Computed values

Cs2TlNiOF5 (space group No. 107); HSE06 hybrid DFT; theoretical minimum direct energy gap: 2.94 eV; theoretical band gap including spin-orbit coupling: 2.93 eV
C13H10BrF3N2O2 (space group No. 2); HSE06 hybrid DFT; theoretical minimum direct energy gap: 3.52 eV; theoretical band gap including spin-orbit coupling: 3.50 eV
Tl2VF5 (space group C2/c); HSE06 hybrid DFT; theoretical minimum direct energy gap: 3.56 eV; theoretical band gap including spin-orbit coupling: 3.54 eV
Tl2SrThCl8 (space group Pmmm); HSE06 hybrid DFT; theoretical minimum direct energy gap: 4.29 eV; theoretical band gap including spin-orbit coupling: 4.25 eV; theoretical Eg^dir (with SOC): 4.25 eV
Rb2AgCl3 (space group Pnma); HSE06 hybrid DFT; theoretical minimum direct energy gap: 4.51 eV; theoretical band gap including spin-orbit coupling: 4.45 eV
SrCaO2 (space group No. 166); HSE06 hybrid DFT; theoretical minimum direct energy gap: 5.19 eV; theoretical band gap including spin-orbit coupling: 4.93 eV
LiH2C5O4 (space group No. 2); HSE06 hybrid DFT; theoretical minimum direct energy gap: 4.31 eV; theoretical band gap including spin-orbit coupling: 4.24 eV
potassium metaantimonate (KSbO3) (space group No. 148); HSE06 hybrid DFT; theoretical minimum direct energy gap: 4.84 eV; theoretical band gap including spin-orbit coupling: 4.64 eV; theoretical Eg^dir (with SOC): 4.83 eV
RbBa2OsO6 (space group No. 14); HSE06 hybrid DFT; theoretical minimum direct energy gap: 1.11 eV
Na2MgSnBr6 (space group R3); HSE06 hybrid DFT; theoretical minimum direct energy gap: 4.01 eV; theoretical band gap including spin-orbit coupling: 3.80 eV; theoretical Eg^dir (with SOC): 3.95 eV
Ba2N2Te (space group No. 15); HSE06 hybrid DFT; theoretical minimum direct energy gap: 1.40 eV; theoretical band gap including spin-orbit coupling: 1.32 eV
CsRb2AcF6 (space group C2/m); r2SCAN meta-GGA; theoretical minimum direct energy gap: 5.99 eV; theoretical band gap including spin-orbit coupling: 5.78 eV